First-principles data

[Boltzmann equation in r2SCAN+rVV10] Tl2InGaTe4 (I-42m), temperature: 300: mean lattice thermal conductivity at 300 K by the Boltzmann equation in r2SCAN = 0.45 W/(m K), lattice thermal conductivity in its worst direction at 300 K by the Boltzmann equation in r2SCAN = 0.27 W/(m K), ratio of the best direction's lattice thermal conductivity to the worst's at 300 K by the Boltzmann equation in r2SCAN = 2.93, mean width of the phonons, as a share of their frequency, at 300 K by the Boltzmann equation in r2SCAN = 6.84 %, share of the lattice thermal conductivity that is tunnelling between modes at 300 K by the Boltzmann equation in r2SCAN = 16.42 %
[Boltzmann equation in r2SCAN] zinc-blende GaN (F-43m), temperature: 300, grain: 2: mean lattice thermal conductivity at 300 K by the Boltzmann equation in r2SCAN = 223.79 W/(m K), lattice thermal conductivity in its worst direction at 300 K by the Boltzmann equation in r2SCAN = 223.79 W/(m K), ratio of the best direction's lattice thermal conductivity to the worst's at 300 K by the Boltzmann equation in r2SCAN = 1.00, mean width of the phonons, as a share of their frequency, at 300 K by the Boltzmann equation in r2SCAN = 0.16 %, share of the lattice thermal conductivity that is tunnelling between modes at 300 K by the Boltzmann equation in r2SCAN = 0.55 %, mean lattice thermal conductivity in grains of 2 nm at 300 K by the Boltzmann equation in r2SCAN = 3.28 W/(m K); vs lab value: GaN (P63mc): thermal conductivity = 2.3 W/(cm K) (bulk)
[Boltzmann equation in r2SCAN+rVV10] PtSiS (P213), temperature: 300: mean lattice thermal conductivity at 300 K by the Boltzmann equation in r2SCAN = 45.04 W/(m K), lattice thermal conductivity in its worst direction at 300 K by the Boltzmann equation in r2SCAN = 45.04 W/(m K), ratio of the best direction's lattice thermal conductivity to the worst's at 300 K by the Boltzmann equation in r2SCAN = 1.00, mean width of the phonons, as a share of their frequency, at 300 K by the Boltzmann equation in r2SCAN = 0.23 %, share of the lattice thermal conductivity that is tunnelling between modes at 300 K by the Boltzmann equation in r2SCAN = 0.16 %
[Boltzmann equation in r2SCAN] CsMgH3 (R-3m), temperature: 300: mean lattice thermal conductivity at 300 K by the Boltzmann equation in r2SCAN = 4.64 W/(m K), lattice thermal conductivity in r2SCAN at 300 K in the worst direction = 4.58 W/(m K), ratio of the lattice thermal conductivity in r2SCAN at 300 K in the best direction to that in the worst = 1, mean width of the phonons, as a share of their frequency, in r2SCAN at 300 K = 3.0 %, share of the lattice thermal conductivity that is tunnelling between modes at 300 K by the Boltzmann equation in r2SCAN = 4.00 %
[Boltzmann equation in r2SCAN] MgTeO4 (Cmmm), temperature: 300, grain: 20: mean lattice thermal conductivity at 300 K by the Boltzmann equation in r2SCAN = 30.29 W/(m K), lattice thermal conductivity in its worst direction at 300 K by the Boltzmann equation in r2SCAN = 11.01 W/(m K), ratio of the best direction's lattice thermal conductivity to the worst's at 300 K by the Boltzmann equation in r2SCAN = 4.54, mean width of the phonons, as a share of their frequency, at 300 K by the Boltzmann equation in r2SCAN = 1.00 %, share of the lattice thermal conductivity that is tunnelling between modes at 300 K by the Boltzmann equation in r2SCAN = 1.00 %, mean lattice thermal conductivity in r2SCAN at 300 K in grains of 20 nm = 9.2 W/(m K)
[Boltzmann equation in r2SCAN+rVV10] WB2S4 (P3m1), temperature: 300: mean lattice thermal conductivity at 300 K by the Boltzmann equation in r2SCAN = 129.67 W/(m K), mean width of the phonons, as a share of their frequency, in r2SCAN with dispersion forces at 300 K = 0.2 %, share of the lattice thermal conductivity that is tunnelling between modes at 300 K by the Boltzmann equation in r2SCAN = 0.00 %
[Boltzmann equation in r2SCAN] AlMoO4 (C2/m), temperature: 300: mean lattice thermal conductivity at 300 K by the Boltzmann equation in r2SCAN = 26.76 W/(m K), lattice thermal conductivity in its worst direction at 300 K by the Boltzmann equation in r2SCAN = 16.85 W/(m K), ratio of the best direction's lattice thermal conductivity to the worst's at 300 K by the Boltzmann equation in r2SCAN = 2.14, mean width of the phonons, as a share of their frequency, at 300 K by the Boltzmann equation in r2SCAN = 1.04 %, share of the lattice thermal conductivity that is tunnelling between modes at 300 K by the Boltzmann equation in r2SCAN = 2.30 %
[Boltzmann equation in r2SCAN+rVV10] LiAlSi3As4 (Pmc21), temperature: 300: mean lattice thermal conductivity at 300 K by the Boltzmann equation in r2SCAN = 8.42 W/(m K), lattice thermal conductivity in r2SCAN with dispersion forces at 300 K in the worst direction = 1.02 W/(m K), ratio of the lattice thermal conductivity in r2SCAN with dispersion forces at 300 K in the best direction to that in the worst = 12.8, mean width of the phonons, as a share of their frequency, in r2SCAN with dispersion forces at 300 K = 1.7 %, share of the lattice thermal conductivity that is tunnelling between modes at 300 K by the Boltzmann equation in r2SCAN = 1.63 %